When the Cr_Al defect in α-alumina (R-3c) (charge +1, spin 1, about C1 symmetry, nucleus: Al with 6 O at 1.85 to 1.96 Å, 3.26 Å from the atom with the most spin, mean of 2 alike) is calculated with HSE, the quadrupole coupling eQVzz/h of ²⁷Al is -1.75 MHz, the field-gradient asymmetry η is 0.85, the net spin on the atom (in its Voronoi cell) is 0.003 electrons, the net s spin on the atom (in its PAW sphere) is 0.001 electrons, the net p spin on the atom (in its PAW sphere) is 0.001 electrons and the net d spin on the atom (in its PAW sphere) is 0.001 electrons.